Simulation summary

H-covered Si(001)-2×1, with its top two layers of Ge, reaction H* + H* → H2(g) (recombinative desorption; both atoms leave one Ge atom) with both atoms from the first of two neighbouring top atoms that aren't dimerised (GeH-H and GeH-H), 2.36 nm² simulation cell by ωB97M-V//r²SCAN+rVV10 (remark: r2SCAN+rVV10 missed its lab check on barriers) → activation barrier 1.82 eV, reverse barrier (from the adsorbed products) 0.62 eV
methylated amorphous SiO2 (a model of SiOCH), with 2.8 Si-CH3 and 1.4 OH per nm², reaction O-H* + Ru(EtCp)(NC4H4) → O-Ru(NC4H4)* + EtCpH (Ru(EtCp)(NC4H4) = (ethylcyclopentadienyl)(pyrrolyl)ruthenium), 1.45 nm² cell by r²SCAN+rVV10 (remark: this method missed its lab check on barriers; a lower path may exist; one patch of a glass that a learned potential made; the slab may have a lower form) → activation barrier (from the adsorbed state) 2.38 eV, transition-state energy (relative to the separated reactants) 1.32 eV
amorphous HfO2 with 6.7 OH/nm², reaction OH* + EtSH → SEt* + H2O (EtSH = ethanethiol), 1.19 nm² periodic slab model by optB88-vdW//r²SCAN+rVV10 (remark: r2SCAN+rVV10 missed its lab check on barriers; an approximate top, which may be no true saddle; one patch of a glass that a learned potential made) → activation barrier (from the adsorbed state) 0.48 eV, transition-state energy (relative to the separated reactants) -0.51 eV
a-Al2O3 with 7.2 F/nm², reaction F* + HfCl4 → Cl* + HfFCl3, 1.11 nm² periodic slab model by optB88-vdW//r²SCAN+rVV10 (remark: r2SCAN+rVV10 missed its lab check on barriers; a higher saddle may lie on the way; a lower path may exist; includes a rearrangement of the surface; one patch of a glass that a learned potential made; other bonds change too; the saddle may be that of another motion; the slab has a lower form) → activation barrier (from the adsorbed state) 0.70 eV